DFT results

Mg2SnSiN4 (I-4), (100) surface, 11.8 Å film; GGA-PBE (remark: doubtful: it includes the strain energy of another functional's geometry); surface energy 2.75 J/m2